DFT results

Compound; Space group; Case; Method; Density of states within about 0.2 eV of the Fermi level [states/eV per atom]; Energy relative to the unstrained cell [meV/atom]; Mean in-plane stress, positive in tension [GPa]
NbCrCN; P3m1; +1% biaxial strain in the (11-20) plane; DFT (r2SCAN); 0.176; 4.027; 6.778